Calculated properties

formula; symmetry; case; method; result
NbVC; C2/m; (010) surface, 7.5 Å film; HSE06 hybrid DFT; workfunction 3.36 eV
Cu2SnS3; Fdd2; -; r2SCAN meta-GGA; calculated bandgap 0.00 eV